We ran r²SCAN+rVV10 on a cubic Y2Ti2O7(110)/cubic CdS(110) junction and found that its work of separation is 0.50 J/m², its shortest distance across is 2.19 Å and its interface dipole is -0.79 eV.
We ran HSE06 + spin-orbit coupling on the Mg0.5Zn0.5Se–Ge heterointerface grown on Ge(110) (remark: this method failed a lab check: barrier for electrons) and found that its electron barrier from the first layer into the second is -0.216 eV.
We ran HSE06 + spin-orbit coupling on the In0.375Al0.3125Ga0.3125As–InP heterointerface grown on InP(110) and found that its electron barrier from the first layer into the second is -0.013 eV, its hole barrier from the first layer into the second is 0.318 eV, its theoretical first layer's gap is 1.079 eV and its theoretical second layer's gap is 1.384 eV.
We ran r²SCAN+rVV10 with HSE06 band edges on single-layer InSe contacted by TaSe2 (remark: this method failed a lab check: a barrier's change between two contacts, against spectra) and found that its electron barrier is 1.399 eV and its hole barrier is 1.013 eV.
We ran r²SCAN+rVV10 with HSE06 band edges on tetragonal MgH2(100)/monoclinic B4C(010) and found that its valence offset (film less substrate) is -0.93 eV and its conduction offset (film less substrate) is 0.16 eV.
We ran DFT-r2SCAN on the InAlP2(001)–PtGe2 interface and found that its interface energy is 0.77 J/m².
When an a-SiO2/mostly crystalline HfO2 interface with a 50/50 Lu/Nb mixed-oxide layer is calculated with r²SCAN with HSE06's opening (remark: a learned potential made the glass), the theoretical slab gap is 4.316 eV.
When Sb(0001) on RuSi(110) (caesium chloride structure) is calculated with r²SCAN+rVV10, the work of separation is 1.14 J/m², the work of adhesion (at most twice the metal's surface energy) is 0.60 J/m², the contact angle is 0 degrees and the spacing is 2.48 Å.
We ran r²SCAN+rVV10 with HSE06 band edges on Pd(001) on NaCl(001) (rock salt structure) and found that its electron barrier is 2.84 eV.
When the c-BN(110)–Ta5Si3 interface is calculated with r²SCAN with HSE06 band edges (remark: this method failed its lab check), the electron barrier is 3.00 eV and the hole barrier is 2.78 eV.
When the β-In0.5Al1.5O3–β-Al1.5In0.25Ga0.25O3 heterointerface grown on β-Ga2O3(001) is calculated with a dielectric-dependent hybrid + spin-orbit coupling, the electron barrier from the first layer into the second is 0.046 eV, the theoretical first layer's gap is 6.107 eV and the theoretical second layer's gap is 6.210 eV.
When Si0.5Y0.5O1.5N0.17 on top of 4H-SiC is calculated with r²SCAN with hybrid band edges (remark: a learned potential made the glass), the hole barrier is 1.762 eV.